DFT results

r²SCAN on r²SCAN+rVV10 geometries run on a free-standing (-101) film of 8 cation layers cut from monoclinic (P21/c) ZrO2, with 4 H2O taken up on each face per 35 Å² cell (remark: not checked against measurements) finished: relative energy ΔE taking the bulk m-phase (P21/c) and isolated H2O at 0 K as zero = -158.2 meV per cation